Simulation summary

Calculations on ZrRu2 (Fd-3m) with r²SCAN yield a Curie Weiss temperature of 96 K.
Calculations on V3Co3Pt2 (Pmmm, No. 47) with r2SCAN with spin–orbit coupling yield a magnetic anisotropy constant of 1.13 MJ/m³, a magnetic anisotropy energy of 0.12 meV per magnetic atom, a magnetic anisotropy field of 11 T, a magnetic hardness parameter of 4.51 and a bound on the energy product of 14 kJ/m³.
Calculations on V4C2SbAs (P-6m2, No. 187) with r2SCAN with spin–orbit coupling yield a magnetic anisotropy constant of 0.43 MJ/m³ and a magnetic anisotropy energy of 0.14 meV per magnetic atom.
Calculations on LaIrCuGa2 (P4/nmm, No. 129) with r²SCAN yield a field gradient Vzz (Ir) of 22.0 ×10²¹ V/m² and a field gradient's asymmetry (Ir) of 0.00.
Calculations on SrIrAl6 (P4/mmm, No. 123) with r²SCAN yield a quadrupole coupling size (Ir) of 170 MHz and a highest NQR line (Ir) of 84.8 MHz.
With r²SCAN, we obtain for AgAsO2 (C2) a rms displacement along one axis at 298 K (Ag) of 0.139 Å, a rms displacement along one axis at 298 K (As) of 0.101 Å and a rms displacement along one axis at 298 K (O) of 0.123 Å.
Calculations on YIrCuGe2 (I-4m2) with r²SCAN yield a field gradient Vzz (Ir) of -11.8 ×10²¹ V/m², a field gradient's asymmetry (Ir) of 0.00, a quadrupole coupling size (Ir) of 232 MHz and a highest NQR line (Ir) of 116 MHz.
With r²SCAN, we obtain for melt-quenched amorphous Ti54Ni46 (at.%) (remark: a learned potential made the glass; the density missed its lab check) a mean coordination by solid-angle shells of 12.363 and a mean bond length by solid-angle shells of 2.70 Å.
Calculations on ZnTiN2 (zinc titanium nitride) (Pna2_1, No. 33) with r²SCAN yield a rms displacement at 298 K (Zn, a) of 0.080 Å, a rms displacement at 298 K (Zn, b) of 0.078 Å, a rms displacement at 298 K (Zn, c) of 0.082 Å, a rms displacement at 298 K (Ti, a) of 0.061 Å, a rms displacement at 298 K (Ti, b) of 0.063 Å and a rms displacement at 298 K (Ti, c) of 0.070 Å.
With r2SCAN+rVV10 with HSE06 band edges, we obtain for rhombohedral YOF(0001) deposited on rhombohedral Bi2Te3(0001) a valence offset (film less substrate) of -2.27 eV and a conduction offset (film less substrate) of 4.30 eV.
Calculations on Ni14GaAl (P4/mmm, No. 123) with r2SCAN with spin–orbit coupling yield a magnetic anisotropy constant of 0.14 MJ/m³, a magnetic anisotropy energy of 0.013 meV per magnetic atom, a magnetic anisotropy field of 0.63 T, a magnetic hardness parameter of 0.74 and a bound on the energy product of 66 kJ/m³.
Calculations on Sr3Pt2Si4 (C2/m, No. 12) with r²SCAN yield a field gradient Vzz (Pt) of -28.5 ×10²¹ V/m² and a field gradient's asymmetry (Pt) of 0.72.
With r2SCAN with spin–orbit coupling, we obtain for HfMn2B2 (I4/mmm) an orbital moments (spins along c, Mn) of 0.005 μB and an orbital moments (spins along a, Mn) of 0.015 μB.
With r2SCAN+rVV10, we obtain for orthorhombic Pb2OClF(001) with a cubic Y3Al5O12(110) overlayer a work of separation of 1.22 J/m² and an interface dipole of 0.40 eV.
With r²SCAN, we obtain for 197Au Mössbauer spectroscopy of Ti3AuIn2 (P4/mmm, No. 123) a quadrupole splitting (Au) of -2.62 mm/s, a field gradient Vzz (Au) of -24.7 ×10²¹ V/m² and a field gradient's asymmetry (Au) of 0.00.
With r2SCAN with HSE06 band edges, we obtain for a W_Nb center in monoclinic strontium metaniobate (4e position (0.01, 0.53, 0.14), grown under conditions most conducive to this defect) a formation energy with Fermi level at valence band top (charge +1) of -3.58 eV, a formation energy with Fermi level at valence band top (charge 0) of 0.50 eV and a formation energy with Fermi level at valence band top (charge -1) of 4.76 eV.
Calculations on Ti3RuTe6 (R-3, No. 148) with r2SCAN with spin–orbit coupling yield an orbital moments (spins along c, Ru) of 0.009 μB, an orbital moments (spins along c, Te) of 0.007 μB, an orbital moments (spins along a, Ru) of 0.005 μB and an orbital moments (spins along a, Te) of 0.006 μB.
Calculations on a random substitutional alloy of CdSn0.233Si0.767P2 (I-42d, No. 122) with HSE06 yield a calculated gap bowing of 0.25 eV.
Calculations on NbTcO4 (I4_1md, No. 109) with r2SCAN with spin–orbit coupling yield an orbital moments (spins along c, Nb) of -0.003 μB, an orbital moments (spins along c, Tc) of -0.024 μB, an orbital moments (spins along a, Nb) of -0.005 μB and an orbital moments (spins along a, Tc) of -0.012 μB.
Calculations on F on Se's site in Sb2Se3 (C2/m) (site 4i at 0.12 0 0.96) with HSE06 yield a transition level above valence band (+1/-1) of 0.70 eV and a transition level below conduction band (+1/-1) of 0.13 eV.
With r²SCAN, we obtain for GaCrIrO6 (P4_2nm, No. 102) a Neel temperature of 216 K, a mean field temperature of 284 K, a Curie Weiss temperature of -259 K, a magnon bandwidth of 150 meV and a fastest magnon speed of 33 km/s.
With r2SCAN+rVV10, we obtain for I-42d CdSnP2(101) on I-42d ZnSnP2(101), fit 3 an interface dipole of -0.59 eV.
With r2SCAN+rVV10, we obtain for Ba6RhP2 (C2/m, No. 12) a net magnetic moment of 0.0 μB per atom.
Calculations on Cu2CdGeTeS3 (Cm) with r²SCAN yield a hole polaron mass of 0.63 m_e.
Calculations on Ti3FeNi2 (P4/mmm, No. 123) with r2SCAN with spin–orbit coupling yield a magnetic anisotropy constant of -0.059 MJ/m³ and a magnetic anisotropy energy of -0.029 meV per magnetic atom.
Calculations on antifluorite Li2O(111) deposited on rhombohedral Bi2GeTe4(0001) with r2SCAN+rVV10 with HSE06 band edges (remark: this method missed its lab check) yield a conduction offset (film less substrate) of 6.08 eV.
With r²SCAN, we obtain for PdAu3Ga3 (C2/m, No. 12) a field gradient's asymmetry (Pd) of 0.12.
Calculations on TlCuHfSe3 (Cmcm, No. 63) with r2SCAN with spin–orbit coupling (remark: The undoped crystal's own electrons and holes change the coefficient by 10 μV/K or more up to 10¹⁸ per cm³ at 600 K and up to 10¹⁹ at 900 K, and the second set's often at heavier doping and lower temperature too. Those values hang on the gap, and on giving electrons and holes the same relaxation time. r2SCAN usually makes a gap too narrow. HSE06 gives these bands a gap of 1.19 eV) yield a undoped Seebeck coefficient with scattering by density of states (300 K) of 261 μV/K.
With HSE06, we obtain for the Nb_Zn defect in glassy InGaZnO4 (mean over sites) (remark: this method failed its lab check; a learned potential made the glass; only 2 of 6 sites gave a value) a transition level below conduction band (+3/+2) of -0.37 eV, a transition level above valence band (+2/+1) of 2.44 eV and a transition level below conduction band (+2/+1) of 0.34 eV.
With r2SCAN shifted to the HSE06 gap, we obtain for Na2LiRhH4 (Cmcm, No. 63) a direct absorption at 589 nm of 30 per μm.
Calculations on La on Ba's site in Ba2(BO3)Br (P-3m1) (site 2d at 1/3 2/3 0.07, in the growth that favours it most) with r2SCAN with HSE06 band edges (remark: further charges may be stable) yield a formation energy with Fermi level in mid gap of -0.44 eV.
Calculations on NaLi3Pa2S6 (C2/m, No. 12) with r²SCAN yield an energy above hull of 45 meV/atom.